DFT results

[HSE06] copper hafnium vanadium oxide (CuHf3V8O24) in No. 2: mean atomic volume = 13.1 Å3/atom
[r²SCAN] molybdenum dinitride (MoN2) in No. 194: mean atomic volume = 9.4 Å3/atom